Calculations on Hg2Zn2S3Te [R3m] (+1% biaxial strain in the (11-20) plane) with Stillinger-Weber (force field) yield an energy relative to the unstrained structure of 1.620 meV per atom and a mean in-plane stress (negative in compression) of 1.060 GPa.

Calculations on NbCo2 [P63/mmc] (-0.5% uniaxial strain along [0001]) with MACE-MPA-0 (machine-learned potential) yield an energy relative to the unstrained structure of 0.164 meV per atom and a uniaxial tensile stress (negative in compression) of -0.834 GPa.